Q: What does r²SCAN+rVV10 with HSE06 band edges give for CuCl (110) on SiC2N4 (110)?
A: The valence-band edge of CuCl above that of SiC2N4 is 1.45 eV and the conduction-band edge of CuCl above that of SiC2N4 is -1.75 eV.

Q: What does r²SCAN with HSE06 band edges give for a Zr5Si3/O-terminated diamond (111) stack (remark: this method failed its lab check)?
A: The electron barrier height is 3.67 eV and the hole barrier height is 1.63 eV.

Task: estimate the r²SCAN+rVV10 with HSE06 band edges result for TiSb2 (101) on a CaMg2As2 (10-11) substrate (remark: this method failed a lab check: a barrier's change between two metals on one substrate).
Answer: electron barrier height 1.21 eV and hole barrier height 0.63 eV

Q: What does DFT-HSE06 give for Sn in place of Si at the interface of CoSi2(001) on Si(001), with half a plane of Co (1.69×10¹⁴ per cm²) (remark: an idealized interface; the same calculation in r2SCAN failed its lab check)?
A: The n-type Schottky barrier ΦBn is 0.77 eV and the p-type Schottky barrier height is 0.39 eV.

Q: What does a dielectric-dependent hybrid + SOC give for the LaAl0.25Sc0.75O3/NaTaO3 interface, (001) orientation, at the in-plane lattice constant of LaAl0.25Sc0.75O3?
A: The valence-band edge of LaAl0.25Sc0.75O3 above that of NaTaO3 is 0.039 eV, the calculated band gap Eg of LaAl0.25Sc0.75O3 is 6.285 eV and the calculated band gap Eg of NaTaO3 is 4.070 eV.

Task: estimate the r²SCAN+rVV10 with HSE06 band edges result for NiB (010) on a ZnGa2S4 (100) substrate (remark: this method failed a lab check: a barrier's change between two metals on one substrate).
Answer: electron barrier height 1.86 eV and hole barrier height 1.71 eV

Q: What does r²SCAN+rVV10 give for ZrGeTe4 (010)/LaCrO3 (100)?
A: The interfacial work of separation is 0.49 J m⁻², the smallest cross-interface atomic separation is 2.67 Å and the interface dipole is -0.12 eV.

Task: estimate the r²SCAN+rVV10 with dielectric-dependent hybrid r²SCAN band edges result for AlInP2 (001) [zincblende (100)] on ZnSe (100), coincidence cell 2 (remark: not checked against measurements).
Answer: valence-band edge of AlInP2 above that of ZnSe 0.07 eV and conduction-band edge of AlInP2 above that of ZnSe -0.31 eV

Q: What does DFT-r2SCAN give for NbPt2 on GaN(10-10)?
A: The interfacial energy γ is 2.03 J m⁻².

Q: What does r²SCAN+rVV10 with HSE06 band edges give for YPd3 (100) on a HfSe3 (001) substrate (remark: this method failed a lab check: a barrier's change between two metals on one substrate)?
A: The electron barrier height is 0.15 eV and the hole barrier height is 0.68 eV.

Q: What does r²SCAN+rVV10 with HSE06 band edges give for Re (0001) bonded to Ta3N5 (011)?
A: The electron barrier height is 0.40 eV.

Task: estimate the DFT-r2SCAN result for Ba3Sn/amorphous SiO2 (remark: a learned potential made the glass).
Answer: effective work function (EWF) 2.670 eV and metal work function after separation from the dielectric 2.282 eV